| compound | symmetry | theory | result |
|---|---|---|---|
| K2GaScO4 | P2/m | LDA | conduction-band effective mass 0.38 m_e |
| MnRhSnTi | #216 | RPA@r2SCAN | heat of formation -0.53 eV/atom |